Computed values

Calculations on the (010) surface of β-Ga2Se3 (space group Cc) (5.8 Å film) with HSE06@PBE yield a conduction band minimum below the vacuum level of 3.8 eV. Calculations on a free-standing 2D crystal of CdMgCl4 (space group C2/m) (5-layer) with PBE+D3(BJ) yield a conduction band minimum below the vacuum level of 3.9 eV. Calculations on an atomically thin sheet of MgPbO$_2$ (space group No. 99) (1 layer) with r2SCAN+rVV10 (remark: doubtful) yield a conduction band minimum below the vacuum level of 1.8 eV. With PBE+D3(BJ), we obtain for a (11$\bar{2}$0)-oriented InAl$_4$P$_5$ surface (space group No. 160) (5.9 Å film) a conduction band minimum below the vacuum level of 5.2 eV.